{"formula": "Mo(110) with one threefold-site O atom per two top-layer Mo atoms (2×1 periodicity)", "case": "surface Mo atom (bonded to O and 10 Mo, and to N of the adsorbate; 1.1 Å below the adsorbate-free surface's top heavy atom; one of 2 alike) beside intact adsorbed NH2, surface coverage 0.89 nm⁻²", "xc": "RPBE ΔSCF on r²SCAN+rVV10 geometries", "core-level Mo 3d5/2 binding energy (from the Fermi level, calibrated to one measured line) [eV]": 228.09, "core-level Mo 3d5/2 binding-energy shift (relative to the substrate's own line) [eV]": 0.20}